DFT results

Compound	Symmetry	System	Method	Remark	Formation energy per atom [eV/atom]	measured
TaNb3As2P2	Cm, no. 8	-	PBE	doubtful: it includes the strain energy of another functional's geometry	-0.82	-
wurtzite CdTe	P63mc, no. 186	-	SevenNet-0+D3(BJ) (machine-learned potential)	-	-0.36	CdTe (F-43m): formation enthalpy -24 kcal/mol (300 K)
Fe9NiPtPd	Pm, no. 6	-	PET-OMat-S (machine-learned potential)	-	0.01	-
MgZn2O3	Cmc21	-	PBE+D3(BJ)	doubtful: it includes the strain energy of another functional's geometry	-1.83	-
Zn5Se4Te	I-4m2	-	PBE	-	-0.65	-
ordered Na0.5Li0.5S	P63/mmc, no. 194	-	PET-OMAD-S (machine-learned potential)	-	-0.90	-
1T'-TaTe2	C2/m	-	LDA	doubtful: it includes the strain energy of another functional's geometry	-0.39	-
ZnSnS3	P3m1	started as Cm	PET-OMat-S+D3(BJ) (machine-learned potential)	-	-0.55	-